crystal	case	theory	remark	activation energy from the adsorbed reactant [eV]	activation energy of the reverse reaction from the separately adsorbed products [eV]	apparent activation barrier, referenced to the gas-phase reactant [eV]
HCOOH(a) → HCO(a) + OH(a) on fluorine-precovered rhodium (111) at 9.9 F nm⁻²	1.01 nm² cell	r²SCAN+rVV10//rev-vdW-DF2	the same calculation in rev-vdW-DF2 missed its lab check on clean surfaces' barriers; the layer rearranges into a higher form than its reference, and a lower one may exist; the slab's lower magnetic state isn't used	1.93	0.98	0.26